Simulation summary

- tetragonal BaMnTaN3 (space group I4mm): r2SCAN density 7.37 g/cm³, energy above competing phases 2 meV/atom, cohesive energy 5.71 eV/atom
- trigonal Cu2NiWS5 (space group P-3m1): r2SCAN+rVV10 energy of formation -0.44 eV per atom